Simulation summary

We ran WC on BaSrTi<sub>2</sub>O<sub>6</sub> in No. 225 (remark: doubtful: it includes the strain energy of another functional's geometry) and found that its mixing energy relative to SrTiO<sub>3</sub> and BaTiO<sub>3</sub> in the I4/mcm structure is 7.797 meV/atom.